## reaction Co(iPr-amd)2* + H* → Co(iPr-amd)* + HiPr-amd* on Co(0001), HiPr-amd: N,N'-diisopropylacetamidine, iPr-amd: N,N'-diisopropylacetamidinate
rev-vdW-DF2 results
remark: the saddle is only one stage's, and another may be higher; the barrier may be far too high, as the path may not begin at the reactant's lowest pose; DFT didn't follow the whole path
length of the breaking Co-N bond in the transition state: 1.95 Å
d(N–H) at the transition state for the incipient bond: 1.44 Å
ν‡ (magnitude of the imaginary frequency, fixed slab): 1077 1/cm
transition-state net Bader charge of the adsorbate: -0.84 e
zero-point vibrational energy correction to the forward reaction barrier: -0.03 eV